Computed values

DFT-r2SCAN gives Hf on Si's site next to a vacancy of N in β-Si3N4 in P63/m (charge -1, on the N site with 3 Si at 1.73 Å) (remark: such values missed their lab check) an initial-state shift in N 1s core-electron binding energy (ΔCEBE) from its perfect-crystal value, for a single atom 3.4 Å from the defect center of -0.63 eV. DFT-r2SCAN gives a Sc-for-Ga substitution paired with an O-for-N substitution in GaN (in the q = +1 charge state) (remark: such values missed their lab check) a mean N 1s BE shift vs. defect-free bulk in the initial-state approximation (2 atoms 2.6 Å from the defect centre, lower-valued of 2 groups at this distance) of -0.02 eV, an initial-state chemical shift of the nitrogen 1s binding energy, referenced to the perfect lattice, for the atom with the higher value of 2 distinct kinds lying 2.6 Å from the centre of the defect of 0.04 eV, an initial-state shift in N 1s core-electron binding energy (ΔCEBE) from its perfect-crystal value, for a single atom 3.0 Å from the defect center of 0.65 eV, a mean initial-state N 1s binding energy shift of 4 atoms at 3.3 Å from the defect centre, relative to the pristine crystal of 0.53 eV, a mean initial-state N 1s binding energy shift of 2 atoms at 3.7 Å from the defect centre, relative to the pristine crystal of 0.49 eV and a mean initial-state N 1s binding energy shift of 2 atoms at 4.0 Å from the defect centre, relative to the pristine crystal of 0.46 eV.